HSE06 gives a substitutional germanium impurity at the gallium site (GeGa) (site 2 of 2) in Al3Ga2In3N8 (No. 35) (1 in every 4 substituted) a theoretical width of the largest electronic gap close to EF of 1.901 eV and a theoretical HOMO-LUMO energy gap ΔEHL of 0.000 eV.